monoclinic Fe-Ni-Cu compound FeNi3Cu (P21/m, monoclinic) was studied in r2SCAN, where its magnetic moment equals 0.97 μB/atom.
monoclinic LiCdInO3 (lithium cadmium indium oxide) (P21/m, monoclinic) was studied in r2SCAN, where its per-atom electron population of the occupied Cd(4d) states equals 9.9, its centre of gravity of the occupied Cd 4d states with respect to the top of the valence band equals -6.59 eV, its per-atom electron population of the occupied In(5s) states equals 0.6, its centre of gravity of the occupied In 5s states with respect to the top of the valence band equals -4.57 eV, its per-atom electron population of the occupied In(5p) states equals 0.8 and its centre of gravity of the occupied In 5p states with respect to the top of the valence band equals -3.06 eV.
Within r2SCAN, tetragonal PrRu2Si2 (praseodymium ruthenium silicide) (I4/mmm, tetragonal) is found to have a d_NN(Ru–Si) of 2.37 Å and a d_NN(Pr–Ru) of 3.25 Å.
cubic SmCu3Fe4O12 (samarium copper iron oxide) (Im-3, cubic) was studied in HSE06 (remark: 4f levels left out), where its calculated bandgap energy equals 2.09 eV.